First-principles data

| Formula | Theory | Nearest surface Ru distance from adsorbate C [Å] | Nearest surface Ru distance from adsorbate O [Å] | Longest intra-adsorbate C-C bond length [Å] | Intramolecular C–H bond length of the adsorbed species [Å] | Intramolecular C–O bond length of the adsorbed species [Å] |
|---|---|---|---|---|---|---|
| CH$_{3}$C(C)CO(ads) on Ru(0001) | rev-vdW-DF2 | 2.00 | 2.12 | 1.50 | 1.10 | 1.31 |